Simulation summary

According to PBEsol, CaCuAs (I4_1md) has a density of states within about 0.2 eV of the Fermi energy of 0.306 states/eV per atom, a G_Hill of 38.67 GPa, a Young's modulus E in the Hill approximation of 98.64 GPa, an elastic modulus C11 of 121.7 GPa, an elastic modulus C12 of 35.02 GPa and an elastic modulus C13 of 47.08 GPa.
At the OFR2 level, Hf2Se3 (P2_1/m) shows a density of states within about 0.2 eV of the Fermi energy of 0.254 states/eV per atom.
According to rev-vdW-DF2, Co2ZnSn4 (R-3m) has a density of states within about 0.2 eV of the Fermi energy of 0.507 states/eV per atom.
According to r2SCAN-L, Sc3RhAl3Sn2 (P-62m) (remark: doubtful) has a density of states within about 0.2 eV of the Fermi energy of 0.317 states/eV per atom.
At the r2SCAN+rVV10 level, Nb2WTiO8(010) (Cmmm) (3.4 Å film) shows a density of states within about 0.2 eV of the Fermi energy of 0.740 states/eV per atom.
At the optB88-vdW level, LiYCu2P2(10-10) (P-3m1) (13.6 Å film) shows a density of states within about 0.2 eV of the Fermi energy of 0.106 states/eV per atom.
According to optPBE-vdW, the (100) surface of Co5Ag3 (Imm2) (6.6 Å film) has a density of states within about 0.2 eV of the Fermi energy of 1.147 states/eV per atom, a degree of spin polarisation around E_F of -69.04 % and a max. atomic spin moment m_s of 1.849 Bohr magnetons.
At the r2SCAN+D3(BJ) level, a sheet of ErHCl (R-3m) (2 layers) shows a density of states within about 0.2 eV of the Fermi energy of 2.082 states/eV per atom, a degree of spin polarisation around E_F of -97.16 % and a max. atomic spin moment m_s of 2.789 Bohr magnetons.
At the PBEsol level, Ni2InTe(100) (Pbcm) (7.9 Å film) (remark: doubtful) shows a density of states within about 0.2 eV of the Fermi energy of 0.660 states/eV per atom.
According to mBEEF, Mg4Pd5Au (P4/mmm) has a density of states within about 0.2 eV of the Fermi energy of 0.283 states/eV per atom.
According to r2SCAN, CoNiCu2(11-20) (R-3m) (6.2 Å film) has a density of states within about 0.2 eV of the Fermi energy of 0.737 states/eV per atom, a degree of spin polarisation around E_F of -60.59 % and a max. atomic spin moment m_s of 2.056 Bohr magnetons.
According to HSE06, LaNiAl4Ge2(10-10) (R-3m) (3.6 Å film) has a density of states within about 0.2 eV of the Fermi energy of 0.483 states/eV per atom.
At the LDA level, the (100) surface of Ag2In3 (P4/mbm) (11.2 Å film) shows a density of states within about 0.2 eV of the Fermi energy of 0.389 states/eV per atom.
At the PBEsol level, MgHf4In5(101) (P4/mmm) (9.2 Å film) shows a density of states within about 0.2 eV of the Fermi energy of 0.727 states/eV per atom.
According to r2SCAN, perovskite calcium ruthenium trioxide(001) (7.9 Å film) has a density of states within about 0.2 eV of the Fermi energy of 0.177 states/eV per atom and a degree of spin polarisation around E_F of -98.92 %.
At the PBEsol level, the (11-20) surface of TaNbN2 (P-6m2) (5.9 Å film) shows a density of states within about 0.2 eV of the Fermi energy of 0.612 states/eV per atom.
According to HSE06, the (0001) surface of ZrZn3 (P63/mmc) (10.8 Å film) has a density of states within about 0.2 eV of the Fermi energy of 0.458 states/eV per atom.
According to HSE06, Mg2Pt (I4/mcm) (remark: doubtful) has a density of states within about 0.2 eV of the Fermi energy of 0.164 states/eV per atom.
According to PBEsol, ScCrAs2 (R-3m) has a density of states within about 0.2 eV of the Fermi energy of 0.218 states/eV per atom, an average v_F of 5.930 10⁵ m/s, a degree of spin polarisation around E_F of -1.94 % and a max. atomic spin moment m_s of 2.583 Bohr magnetons.
According to PBEsol, NbRh2Al(110) (P4/mmm) (4.1 Å film) has a density of states within about 0.2 eV of the Fermi energy of 0.971 states/eV per atom.
At the BEEF-vdW level, Sc5Ir4Pd(110) (P4/mmm) (4.5 Å film) (remark: doubtful) shows a density of states within about 0.2 eV of the Fermi energy of 0.618 states/eV per atom.
According to WC, the (010) surface of WMo2Si6 (Fmmm) (7.8 Å film) has a density of states within about 0.2 eV of the Fermi energy of 0.571 states/eV per atom.
At the r2SCAN level, Fe4Al3Si(110) (P4/mmm) (7.9 Å film) shows a density of states within about 0.2 eV of the Fermi energy of 0.596 states/eV per atom, a degree of spin polarisation around E_F of -37.87 % and a max. atomic spin moment m_s of 2.483 Bohr magnetons.
At the TASK level, a sheet of HfZrTiTe6 (Cm) (1 layer) shows a density of states within about 0.2 eV of the Fermi energy of 0.242 states/eV per atom.